Calculated properties

At the r²SCAN level, Os<sub>3</sub>UK<sub>2</sub>O<sub>12</sub> (space group C2) shows an Os–O nearest-neighbor distance of 1.86 Å, a U–O nearest-neighbor distance of 2.06 Å and a K–O nearest-neighbor distance of 2.81 Å.